{"formula": "FeNi5Pd2", "sg": "I4/mmm, #139", "case": "at 6 GPa", "xc": "r2SCAN+rVV10", "volume [Å³ per atom]": 11.5}